Computed values

Mg4Au2Sn in R-3m, (10-11)-oriented surface, 11.9 Å thick film / r²SCAN / density of states within about 0.2 eV of the Fermi level: 0.325 states/eV per atom
Ti2Nb2C3 in C2/m, (001) surface, 15.8 Å film / r²SCAN+SOC / density of states within about 0.2 eV of the Fermi level: 0.520 states/eV per atom
PtNiSi in P4/nmm, (001)-oriented surface, 12.0 Å thick film / HSE06 / density of states within about 0.2 eV of the Fermi level: 0.166 states/eV per atom
La3ZnIn2 in P-3m1, (10-10)-oriented surface, 9.4 Å thick film / r²SCAN+SOC / density of states within about 0.2 eV of the Fermi level: 0.812 states/eV per atom
Hf2NbC3 in I4/mmm, (001)-oriented surface, 13.6 Å thick film / HSE06 / density of states within about 0.2 eV of the Fermi level: 0.138 states/eV per atom
Sr4Mg3 in I4/mmm, (110) surface, 8.6 Å film / HSE06 / density of states within about 0.2 eV of the Fermi level: 0.763 states/eV per atom
Ta4CoSi in P4/mcc, (101)-oriented surface, 5.8 Å thick film / PBEsol / density of states within about 0.2 eV of the Fermi level: 0.995 states/eV per atom
MgNiN in P4/mmm, (110)-oriented surface, 6.6 Å thick film / PBEsol / density of states within about 0.2 eV of the Fermi level: 0.538 states/eV per atom / spin polarisation near the Fermi level: -3.83 % / largest spin moment on one atom: 0.320 μB
MgAuZn2 in I-4m2, (100)-oriented surface, 12.2 Å thick film / rev-vdW-DF2 / density of states within about 0.2 eV of the Fermi level: 0.274 states/eV per atom
Ag3GaAl2 in Pmmn, (010) surface, 4.4 Å film / HSE06 / density of states within about 0.2 eV of the Fermi level: 0.386 states/eV per atom
MnPtCuAl, (110) film, about 11 Å thick, with In for the outermost Al / BEEF-vdW / density of states within about 0.2 eV of the Fermi level: 0.466 states/eV per atom / spin polarisation near the Fermi level: -18.60 % / largest spin moment on one atom: 3.825 μB
Se in Cmcm, (100) surface, 12.4 Å film / r²SCAN (remark: doubtful) / density of states within about 0.2 eV of the Fermi level: 0.238 states/eV per atom
RhPt2Zn in R-3m / HSE06 / density of states within about 0.2 eV of the Fermi level: 0.396 states/eV per atom / spin polarisation near the Fermi level: -29.89 % / largest spin moment on one atom: 1.226 μB
La3Sb2S in P-3m1, (10-10)-oriented surface, 3.8 Å thick film / r²SCAN / density of states within about 0.2 eV of the Fermi level: 0.450 states/eV per atom
Y3Te2S2 in C2/m, (001)-oriented surface, 7.2 Å thick film / PBEsol / density of states within about 0.2 eV of the Fermi level: 0.346 states/eV per atom
TiAg4 in I4/m, (100)-oriented surface, 9.6 Å thick film / HSE06 / density of states within about 0.2 eV of the Fermi level: 0.483 states/eV per atom
Mg2ZrRh in I4/mmm, (100)-oriented surface, 8.6 Å thick film / r²SCAN / density of states within about 0.2 eV of the Fermi level: 0.726 states/eV per atom
GaAlAs2 in P-3m1, (11-20)-oriented surface, 11.2 Å thick film / PBEsol / density of states within about 0.2 eV of the Fermi level: 0.311 states/eV per atom
Pd2Au2Ag3 in C2/m / optB88-vdW / density of states within about 0.2 eV of the Fermi level: 0.309 states/eV per atom
Sc3HfC2S2 in P3m1, (11-20)-oriented surface, 6.8 Å thick film / HSE06 / density of states within about 0.2 eV of the Fermi level: 0.217 states/eV per atom
TaNb6Mo2 in C2/m / r²SCAN / density of states within about 0.2 eV of the Fermi level: 1.039 states/eV per atom
Fe2Ga3 in P-3m1, (0001)-oriented surface, 14.6 Å thick film / HSE06 / density of states within about 0.2 eV of the Fermi level: 0.308 states/eV per atom / spin polarisation near the Fermi level: -16.23 % / largest spin moment on one atom: 3.015 μB
In3NSb2 in I-4m2 / LDA / density of states within about 0.2 eV of the Fermi level: 0.314 states/eV per atom
CrRu3 in P63/mmc, (0001)-oriented surface, 4.2 Å thick film / MGGAC / density of states within about 0.2 eV of the Fermi level: 1.147 states/eV per atom
YZn2Ga2 in I4/mmm, (100)-oriented surface, 10.1 Å thick film / LDA (remark: doubtful) / density of states within about 0.2 eV of the Fermi level: 0.538 states/eV per atom
AgAl in P21/m, (001) surface, 6.6 Å film / HSE06 (remark: doubtful) / density of states within about 0.2 eV of the Fermi level: 0.194 states/eV per atom
CoPt2Ni3 in Cm, (010)-oriented surface, 3.9 Å thick film / HSE06 / density of states within about 0.2 eV of the Fermi level: 0.264 states/eV per atom / spin polarisation near the Fermi level: -15.72 % / largest spin moment on one atom: 2.415 μB
PdCu5Zn6 in Cmmm, (010)-oriented surface, 5.7 Å thick film / r²SCAN+D3(BJ) / density of states within about 0.2 eV of the Fermi level: 0.324 states/eV per atom
Ti2TaMo6 in C2/m, (010) surface, 13.2 Å film / PBEsol / density of states within about 0.2 eV of the Fermi level: 0.927 states/eV per atom
YCu4 in I4/mmm / HSE06 / density of states within about 0.2 eV of the Fermi level: 0.339 states/eV per atom
Bi2CuO4 in I4/mmm, (100)-oriented surface, 3.9 Å thick film / r²SCAN+SOC / density of states within about 0.2 eV of the Fermi level: 0.208 states/eV per atom
MgZr2Mo in P4/mmm, (110)-oriented surface, 7.2 Å thick film / r²SCAN+SOC / density of states within about 0.2 eV of the Fermi level: 1.131 states/eV per atom